{"compound": "monoclinic HfGa2Al6", "space_group": "C2/m, #12", "method": "r2SCAN", "plasma frequency [eV]": 5.75, "rms Fermi velocity [×10⁵ m/s]": 7.87, "resistivity times mean free path [×10⁻¹⁶ Ω m²]": 12.8, "lowest plasma frequency [eV]": 4.80, "highest plasma frequency [eV]": 6.61, "resistivity times mean free path along best axis [×10⁻¹⁶ Ω m²]": 10.4}
{"compound": "tetragonal titanium diphosphide", "space_group": "I4/mcm, #140", "method": "r2SCAN", "energy of formation [eV per atom]": -0.85}
{"compound": "orthorhombic LaRhPt4", "space_group": "Cmmm, #65", "method": "r2SCAN", "mean Bader charge (La) [e]": 1.77, "mean Bader charge (Rh) [e]": -0.06, "mean Bader charge (Pt) [e]": -0.43}
{"compound": "HgMnSe2", "space_group": "R-3m", "method": "r2SCAN+rVV10", "sunlight absorbed by an opaque piece [%]": 53, "daylight through a 10 nm film [%]": 32, "width of hyperbolic range [eV]": 0.00, "mean interband ε2 from 800 to 2500 nm": 21}
{"compound": "monoclinic Na3Nd2DyTe6", "space_group": "C2/m, #12", "method": "r2SCAN+rVV10", "nearest neighbours (Dy–Te) [Å]": 3.09, "nearest neighbours (Nd–Te) [Å]": 3.16, "nearest neighbours (Na–Te) [Å]": 3.20}
{"compound": "triclinic Y6AgSi2S14", "space_group": "P1, #1", "method": "r2SCAN", "mean Bader charge (Ag) [e]": 0.48, "mean Bader charge (Y) [e]": 2.05, "mean Bader charge (Si) [e]": 2.72, "mean Bader charge (S) [e]": -1.30}
{"compound": "monoclinic SrPb2Br6", "space_group": "C2/m, #12", "method": "r2SCAN+rVV10", "mean Bader basin volume (Sr) [Å³]": 19.7, "mean Bader basin volume (Pb) [Å³]": 25.2, "mean Bader basin volume (Br) [Å³]": 39.1}
{"compound": "monoclinic Cs2Cu2Si8O19", "space_group": "P2_1/m, #11", "method": "r2SCAN+U", "electrons per atom (filled shells, Cs 5p)": 6.0, "band centre from the valence band top (filled shells, Cs 5p) [eV]": -6.14, "electrons per atom (filled shells, Cu 3d)": 9.2, "band centre from the valence band top (filled shells, Cu 3d) [eV]": -2.91, "electrons per atom (filled shells, Si 3p)": 0.9, "band centre from the valence band top (filled shells, Si 3p) [eV]": -5.22}
{"compound": "aluminium cyclohexaphosphate (aluminum metaphosphate)", "method": "HSE06", "calculated least direct gap [eV]": 7.94, "calculated band gap with spin-orbit coupling [eV]": 7.94}
{"compound": "rock-salt praseodymium nitride", "space_group": "Fm-3m, #225", "method": "r2SCAN", "nearest neighbours (Pr–N) [Å]": 2.61}
{"compound": "tetragonal MgTiMoO6", "space_group": "P4_2nm, #102", "method": "r2SCAN", "field gradient Vzz (Mg) [×10²¹ V/m²]": -0.42, "field gradient's asymmetry (Mg)": 0.79, "quadrupole coupling size (Mg) [MHz]": 2.02, "highest NQR line (Mg) [MHz]": 0.554, "field gradient Vzz (Ti) [×10²¹ V/m²]": -0.79, "field gradient's asymmetry (Ti)": 0.72}
{"compound": "MnTiV2O6", "space_group": "P1", "method": "r2SCAN+U", "effective density of valence states at 300 K [per cm³]": 3.4e+20, "distance to the next valence band of its spin [eV]": 0.06, "distance to the valence top of the other spin [eV]": 0.68}